* GaCoPt2 (#10): r2SCAN (remark: the magnetic order is undecided) magnetization M 0.56 μB per atom
* Hf2LuON3(001) surface (#63): r2SCAN surface energy σ 1.44 J m⁻²
* IrSc3O7 (#20): r2SCAN+rVV10 mass density 5.95 g/cm3, E_compound − E_competing phases 59 meV/atom, energy of cohesion 6.53 eV atom⁻¹
* Al3Hf3C5 (#194): r2SCAN mass density 8.61 g/cm3, E_compound − E_competing phases -4 meV/atom, energy of cohesion 6.92 eV atom⁻¹, electronic DOS g(EF) 0.07 per eV per atom
* GaScMgO4 (#10): HSE06 ΔEf -2.84 eV atom⁻¹
* In2Cu5Ti (#123): r2SCAN magnetization M 0.00 μB per atom
* Be4Pd5P (#123): PBEsol magnetization M 0.00 μB per atom
* Au3Co2Nb3 (#51): r2SCAN mass density 12.89 g/cm3, E_compound − E_competing phases 109 meV/atom, energy of cohesion 4.91 eV atom⁻¹, electronic DOS g(EF) 0.55 per eV per atom
* Cd2HgCs2Te4 (#72): r2SCAN+rVV10 E_compound − E_competing phases 3 meV/atom
* Cr3MnO6 (#4): r2SCAN+U K0 222 GPa
* LuY2CuO6 (P2/c): r2SCAN mass density 6.71 g/cm3, E_compound − E_competing phases 26 meV/atom, energy of cohesion 6.41 eV atom⁻¹
* Y2AcS4 (Cmcm): r2SCAN V/N 24.8 A^3/atom
* NbMoNi3Si (R3m): r2SCAN largest local moment 0.41 Bohr magnetons, magnetization 0.25 T, abs(P(EF)) 16 %, energy of the lowest non-ferromagnetic order relative to the ferromagnetic state 5 meV per magnetic atom
* La2GeSb (#131): r2SCAN+rVV10 mass density 6.03 g/cm3, E_compound − E_competing phases 145 meV/atom, energy of cohesion 4.92 eV atom⁻¹, electronic DOS g(EF) 0.83 per eV per atom
* Ni9Si (#65): r2SCAN K0 222 GPa
* Zr2Cu3 (I4/mmm), (110) surface: r2SCAN E_vac − EF 3.96 eV
* Al6Au3CuPd6Ni2 (#38): r2SCAN ΔEf -0.62 eV atom⁻¹
* TiBaN2 (#61): r2SCAN+rVV10 ΔEf -1.56 eV atom⁻¹
* IrSb2(111) surface (#205): r2SCAN+rVV10 E_vac − EF 4.69 eV
* Pt3RhSb4 (#10): r2SCAN ΔEf -0.45 eV atom⁻¹
* HfSe (I41md), (100) surface: r2SCAN+rVV10 ionization potential (IP) 4.21 eV
* Sc2Hf3CN4 (I4/mmm), (001) surface: the study of adsorption in HSE06+D4 (starting from r2SCAN's structures) E_ads(H) from HSE06+D4 0.33 eV
* ScLuSb2(10-12) surface (#164): r2SCAN+rVV10 surface energy σ 1.15 J m⁻²
* TiMnO4 (#18): r2SCAN+U calculated band-gap energy 1.62 eV
* GaIn8Ag7Cs16Cl48 (#225): HSEsol ΔEf -1.56 eV atom⁻¹
* GaSiHS (Pnma): HSE06 valence-band Nv*K* at the HSE06 level 1.3, smallest principal hole effective mass (HSE06) 0.39 m_e, maximum effective mass of holes over all directions with the HSE06 hybrid functional 1.28 m_e, smallest HSE06-calculated vertical energy distance from the hole band to the next band near the VB edge 0.15 eV, assured Nv*K* for holes (HSE06) 1.3, assured hole density-of-states effective mass (HSE06) 0.85 m_e
* WNb3C4 (#221): r2SCAN+rVV10 shear elastic modulus 216 GPa, tensile modulus 533 GPa
* ordered Rb0.5K0.5CuTe (#164): r2SCAN mass density 4.71 g/cm3, E_compound − E_competing phases 7 meV/atom, energy of cohesion 3.02 eV atom⁻¹
* Ru2Fe3Mn3Zr2Sc2 (#187): r2SCAN magnetization M 0.74 μB per atom
* Cu3TaTeS3 (R3m): HSE06 V/N 22.9 A^3/atom
* La4O4TeSe (#164): r2SCAN ΔEf -3.29 eV atom⁻¹
* CuZrGe (#62): r2SCAN shear elastic modulus 79 GPa, tensile modulus 200 GPa